Formula, Space group, System, Theory, Remark, E_form [eV/atom], measured
GaY4Mg3, "P4/mmm, tetragonal", -, HSE06, doubtful: it includes the strain energy of another functional's geometry, -0.29, -
Pb2SiS4 (lead thiosilicate), "P21/m, monoclinic", -, HSE06, -, -0.66, -
TaRhPdZn, I-4m2, -, RPA@r2SCAN, -, -0.51, -
BaCs2Te2, "Ibam, orthorhombic", -, AM05, doubtful: it includes the strain energy of another functional's geometry, -1.38, -
L12 Ni3Ti, -, -, BEEF-vdW, -, -0.45, Ni3Ti (P63/mmc): formation enthalpy = -140.3 kJ/mol
Cu2TlCsF4, "I222, orthorhombic", -, r2SCAN, -, -1.80, -
Os3Ge, "P63/mmc, hexagonal", -, LDA, -, 0.51, -
YSbSe3, "Cc, monoclinic", -, r2SCAN, doubtful: it includes the strain energy of another functional's geometry, -1.11, -
BeAu2GeSe4, Ama2, -, r2SCAN-L, doubtful: it includes the strain energy of another functional's geometry, -0.14, -
NiTiSrAs2, "C2, monoclinic", -, MACE-MPA-0 (machine-learned potential), -, -0.79, -
Fe7Ni, Pmmm, -, r2SCAN, -, -0.04, -
In3AgAu2Ca3, "P-62m, hexagonal", -, SG4, -, -0.56, -
Al3GaBAs5, "R3m, rhombohedral", "R3m-type order, 7% pairs of dissimilar atoms", PET-MAD-S 1.6+D3(BJ) (machine-learned potential), -, -0.34, -
Nb2Ti2CN, "P3m1, trigonal", -, PET-OMAD-S (machine-learned potential), -, -0.92, -
Sc2Sn3, Immm, -, PET-MAD-S 1.6 (machine-learned potential), -, -0.49, -
CdCaPH, "R-3m, rhombohedral", -, AM05, doubtful: it includes the strain energy of another functional's geometry, -0.61, -